r2SCAN meta-GGA run on tetragonal Ga2Nb3 (P4/mbm) finished: interband part of Im ε(ω) at a photon energy of 0.5 eV = 48, interband part of Im ε(ω) at a photon energy of 0.75 eV = 39, interband part of Im ε(ω) at a photon energy of 1 eV = 31, interband part of Im ε(ω) at a photon energy of 1.25 eV = 29, interband part of Im ε(ω) at a photon energy of 1.5 eV = 25, interband part of Im ε(ω) at a photon energy of 2 eV = 20
r2SCAN meta-GGA run on hexagonal MnNb2Si3 (P63/mmc) finished: interband part of Im ε(ω) at a photon energy of 0.5 eV = 67, interband part of Im ε(ω) at a photon energy of 0.75 eV = 47, interband part of Im ε(ω) at a photon energy of 1 eV = 33, interband part of Im ε(ω) at a photon energy of 1.25 eV = 28, interband part of Im ε(ω) at a photon energy of 1.5 eV = 26, interband part of Im ε(ω) at a photon energy of 2 eV = 24